## β-ZrF4(100) bearing one additional ZrF4 unit, reaction Zr(CH3CN)2* + 4 F* → ZrF4(CH3CN)2(g) at the added Zr atom (originally bonded to 6 F), surface unit cell of 1.54 nm²
RPBE//r²SCAN+rVV10 results
remark: not checked against measurements
desorption energy of the etch product: 0.06 eV

## a free-standing (100) film of 6 cation layers cut from polar orthorhombic (Pca21) HfO2, polar axis c, 1×2 cell, bare, doped with 1 N for O and 1 F for O per 51 Å² cell, dopants in the middle layers
LDA on r²SCAN+rVV10 geometries results
remark: not checked against measurements; the doped film is only metastable
solution energy (taking up HF and NH3 and giving off H2O): 1.931 eV per N
magnitude of the change on doping in the vacuum-level step: 0.10 eV

## H interstitial close to the Ge(111)/GeO2 interface, z = 5.8 Å into a-GeO2 (z = 0 at interface 1), nearest bonded atoms 1 O at q = +1 and 1 O at q = -1
HISS results
remark: one site in one model; includes a wider rearrangement of the stack; the H stays a proton, with its electrons on the stack's own atoms; its depth differs with its charge; the same calculation in HSE06 missed its lab check
effective correlation energy U (charge 0): -0.89 eV

## carbon (Fd-3m, No. 227), B_C–v_C, overall spin moment 0 μB when the defect charge is +1, 1 μB when it is 0
r²SCAN results
remark: such energies were too low in their lab check
vertical emission energy if radiative (electron capture at charge +1): 3.78 eV
vertical photoionization energy (electron release from charge 0): 3.99 eV
vertical emission energy if radiative (hole capture at charge 0): 0.37 eV
vertical photoionization energy (hole release from charge +1): 0.58 eV

## a-In–Ga–Zn–O with cation ratio In:Ga:Zn = 1:3:6, Zn atom (with a share of the trapped electrons; neighbours O at 2.02, 2.03 and 2.05 Å; nearest metal Zn at 2.43 Å; 2.4 Å from the defect) at an O vacancy (charge 0; the missing O was bonded to 1 Ga and 3 Zn; nearest metals Zn at 1.5 Å, Ga at 2.2 Å, Zn at 2.4 Å, Zn at 2.6 Å and Ga at 3.1 Å)
r²SCAN ΔSCF results
remark: not checked against measurements; a learned potential made the glass; it may ionize in a larger cell
core-level Zn 2p binding-energy shift (relative to its element's mean in the defect-free film): -0.28 eV

## gas-phase protolytic ligand exchange between ScBr3 and HN(CH3)2 forming Sc(N(CH3)2)Br2 and HBr
PW6B95-D3(BJ)//ωB97X-D3(BJ) results
remark: the same calculation in ωB97M-V missed its lab check on transition metals' reaction enthalpies
reaction enthalpy at 298 K: 78.6 kJ/mol

## the reaction Si2Cl6* → 2 SiCl3* on Si-terminated NiSi2(111) precovered with 15.6 Si per nm², 1.15 nm² cell
rev-vdW-DF2 results
remark: this method missed its lab check on clean surfaces' barriers; a lower path, on which other bonds change too, may exist; only an estimate, as no saddle converged; the clean surface's value is doubtful; further bonds break past the saddle; it binds differently on the clean surface
energy of the transition state less that on the clean surface, both relative to the gas: 1.17 eV

## amorphous gallium-zinc oxide (5:1 Ga:Zn), O atom (neighbours Ga at 1.77 Å (which has 4 O), Ga at 1.90 Å (5 O); 3.57 Å from the defect) at an O vacancy holding one H (charge -1; as H on metal; the missing O was bonded to 3 Ga; nearest metals Ga at 1.6 Å, Ga at 2.1 Å, Ga at 2.2 Å, Zn at 3.2 Å and Ga at 3.6 Å)
LAK ΔSCF on r²SCAN geometries results
remark: not checked against measurements; a learned potential made the glass; metals trap two of the electrons; without the cell's charged background, about 0.2 eV higher per unit of positive charge
core-level O 1s binding-energy shift (relative to its element's mean in the defect-free film): -1.21 eV

## one yttrium atom on an unsupported 1T-PtS2 monolayer with two sulfur vacancies, one on each side, at the closest possible distance
rev-vdW-DF2 on r²SCAN+rVV10 geometries results
remark: the same calculation in r2SCAN+rVV10 missed its lab check; the empty opening is metastable
energy relative to the free atom (at the transition state for passing through): -5.60 eV
energy relative to an adatom on the pristine sheet (at the transition state for passing through): -1.09 eV

## H-saturated Si(100)-2×1 (two H per dimer, one on each Si), band of the Si-H stretch of SiH bonded to three Si (4 modes per cell) at the reacting site before the step Si-H* + Hf(OMe)4 → Si-Hf(OMe)3* + MeOH, 1.2 nm² supercell
rev-vdW-DF2 results
mean length of the stretching bonds: 1.505 Å

## amorphous In2O3, O atom (bonded to 4 In; 3.24 Å from the defect) at interstitial H (charge +1; as a hydroxyl; nearest metals In at 2.7 Å, In at 2.7 Å, In at 2.7 Å, In at 3.2 Å and In at 3.8 Å)
LAK on r²SCAN geometries results
remark: such values missed their lab check; a learned potential made the glass; the structure isn't a minimum in HSE06
quadrupole coupling C_Q of ¹⁷O: 1.37 MHz

## single Pb atom adsorbed on a free-standing 1H-MoS2 monolayer containing one substitutional Re at one Mo site
r²SCAN+rVV10 results
remark: this method missed its lab check
binding energy (at its deepest site, against the free atom, positive if bound): 1.14 eV
energy relative to the free atom (at the transition state for passing through): 5.17 eV
energy relative to bulk Pb (at its deepest site): 1.97 eV
energy relative to bulk Pb (at the transition state for passing through): 8.27 eV
energy relative to an adatom on the pristine sheet (at its deepest site): -0.02 eV
energy relative to an adatom on the pristine sheet (at the transition state for passing through): 6.28 eV